DFT results

Within r2SCAN+rVV10, KAc2PaSe6 (space group R3) is found to have an E above hull of 96 meV/atom, a cohesive energy of 5.07 eV atom⁻¹, a ρ_calc of 5.80 g/cm^3 and an energy of formation including the spin-orbit interaction of -1.912 eV atom⁻¹.
Within DFT (r2SCAN), ordered SrIn0.5Ga0.5 (space group P2_1/m, #11) is found to have a formation enthalpy of -0.5 eV atom⁻¹.
Within DFT (r2SCAN), SnCu6Sc12 (space group Im-3, #204) is found to have a main component V_zz of the EFG tensor at Sc of -1.81 ×10²¹ V/m², a η of the EFG at Sc of 0.08, an unsigned quadrupole coupling constant (QCC) of Sc of 9.63 MHz, a max. NQR freq. (Sc) of 2.06 MHz, a main component V_zz of the EFG tensor at Cu of 6.78 ×10²¹ V/m² and a η of the EFG at Cu of 0.96.
Within r2SCAN+U, SrMnP2O8 (space group P-3, #147) is found to have a hole effective mass in the ab plane of 3.8 m₀ and a m*_h,∥c of 6.2 m₀.
Within DFT (r2SCAN), Sc2Ca2Si2O (space group I4/mmm, #139) is found to have an atomic volume of 20 Å³ per atom.
Within DFT (r2SCAN), VErB4 (space group Pbam, #55) is found to have a main component V_zz of the EFG tensor at V of 5.65 ×10²¹ V/m², a η of the EFG at V of 0.87, an unsigned quadrupole coupling constant (QCC) of V of 7.11 MHz and a max. NQR freq. (V) of 1.40 MHz.
Al6Zn2Pt (space group Immm, #71) was studied in DFT (r2SCAN), where its platinum 5d density of states at the Fermi energy per eV per platinum atom equals 0.075, its zinc 3d density of states at the Fermi energy per eV per zinc atom equals 0.010 and its aluminum 3p density of states at the Fermi energy per eV per aluminum atom equals 0.27.
Within DFT (r2SCAN), GaRbH2AsO4F3 (space group C2/c, #15) is found to have a main component V_zz of the EFG tensor at Rb of 5.15 ×10²¹ V/m², a η of the EFG at Rb of 0.73, an unsigned quadrupole coupling constant (QCC) of Rb of 16.6 MHz, a max. NQR freq. (Rb) of 9.01 MHz, a main component V_zz of the EFG tensor at Ga of 6.25 ×10²¹ V/m² and a η of the EFG at Ga of 0.28.